DFT results

Crystal, Case, Theory, Remark, Result
bare TiN(100) slab, "reaction Mo(cht)(CO)3 → C10H7MoO3* + H* (by C-H scission, on the surface's metal atoms; Mo(cht)(CO)3 = tricarbonyl(cycloheptatriene)molybdenum) at a full inhibitor layer of 3-hexyne (bound by hexyne → C6H9* + ½ H2; 2.8 per nm²), 1.78 nm² slab cell, gas phase at 10 Pa", transition-state theory on optB88-vdW//r²SCAN+rVV10, not checked against measurements; with estimated vibrations, "Arrhenius activation energy at 250 °C, relative to the adsorbed state 2.37 eV; log10[k(250 °C)/s⁻¹] for the adsorbed precursor state reacting -12.1; log10 of the reaction probability per surface collision at 250 °C -23.5"
amorphous HfO2 with 6.7 OH per nm², "reaction [C3H4F3S]* + HfCl4 → Cl* + [C3H4F3S]HfCl3 at a full inhibitor layer of CF3C2H4SH (bound by CF3C2H4SH + OH* → C3H4SF3* + H2O; 3.3 per nm²), 1.19 nm² cell", r²SCAN+rVV10, not checked against measurements; in the adsorbed product the ligand only bridges to the surface; one patch of a glass that a learned potential made, "reaction energy to the adsorbed products, relative to the separated reactants -1.11 eV"